Calculated properties

Within WC, the (100) facet of Cl4 H1 Na5 [I4/mmm] (d<sub>slab</sub> = 3.9 Å) is found to have a surface energy γ of 0.33 J/m^2.
Within vdW-DF-cx, neutral Pd on the Ag site in Ag1 Pd1 S4 V2 [P-3m1] (calculated in a cell of 32 atoms) is found to have an average DOS within approximately ±0.4 eV of the Fermi level of 0.502 states/eV per atom.
Within r2SCAN+SOC, Bi3 La1 [I4/mmm] is found to have a computed energy gap of 0.00 eV.
Within SOGGA, Ga1 Ni6 Ta1 [P-6m2] is found to have an average DOS within approximately ±0.4 eV of the Fermi level of 0.618 states/eV per atom.
The (111) facet of S2 Th1 [Fm-3m] (d<sub>slab</sub> = 11.4 Å) was studied in hybrid DFT (HSE06), where its VBM depth below vacuum equals 6.78 eV.
Within PET-OMAD-S (machine-learned potential), As6 Ge3 Mg4 P2 Si1 [P1] is found to have an average volume per atom of 23.6 Å³ per atom.
Na2MnGeO4 [Pc] was studied in DFT (PBEsol), where its computed largest energy gap near the Fermi level equals 0.583 eV and its computed highest occupied to lowest unoccupied eigenvalue gap equals 0.583 eV.
Within AM05, neutral Y on the Na site (site 1 of 2) in Na2 Sc1 Se4 Y1 [P2/m] (32 atoms per supercell, pure elements as reference) (remark: doubtful: it includes the strain energy of another functional's geometry) is found to have an E<sub>f</sub> of -0.38 eV.
Within DFT (r2SCAN), MoIrRh3Ni3 [P-4m2] is found to have an average DOS within approximately ±0.4 eV of the Fermi level of 1.370 states/eV per atom.
Within r2SCAN+rVV10, Ni5 Sc4 Zn1 [P4/mmm] is found to have an average DOS within approximately ±0.4 eV of the Fermi level of 0.607 states/eV per atom.
Al incorporated on the Co sublattice (6-fold site) in Co7 Ge6 Ti4 [Im-3m] (1 out of 14) was studied in SCAN+rVV10, where its average DOS within approximately ±0.4 eV of the Fermi level equals 0.762 states/eV per atom.
A (010)-cut slab of Ni1 Rb2 S2 (thickness t ≈ 11 Å (ordered-cell indices)) was studied in DFT (r2SCAN), where its CBM depth below vacuum equals 3.47 eV.
Within hybrid DFT (HSE06), As substituting for Si (site 5 of 8) in GeSi4C2 [Cm] (1 in 24) is found to have a substitution energy of 0.04 eV.
Within hybrid DFT (HSE06), the (100) facet of Ni1 Ti2 Zn5 [I4/mmm] (d<sub>slab</sub> = 7.7 Å) (remark: doubtful) is found to have a workfunction of 3.96 eV.
Within hybrid DFT (HSE06), Ge1 O4 Si1 [C2] is found to have a computed energy gap of 6.26 eV.
Sb substituting for V in corundum-type V2O3 [R-3c] (1 in 16) was studied in DFT (PBEsol) (remark: doubtful), where its substitution energy equals 5.36 eV.